Calculated properties

| Crystal | System | Method | Remark | Electron binding energy of occupied level 9, numbered downward from the highest with degenerate levels taken together [eV] | Electron binding energy of occupied level 10, numbered downward from the highest with degenerate levels taken together [eV] | Electron binding energy of occupied level 11, numbered downward from the highest with degenerate levels taken together [eV] |
|---|---|---|---|---|---|---|
| gaseous GeEtCl | name: chloro(ethyl)germanium | G0W0@ωB97X-D3(BJ)//ωB97X-D3(BJ) | not checked against measurements | 20.7 | 24.3 | 24.6 |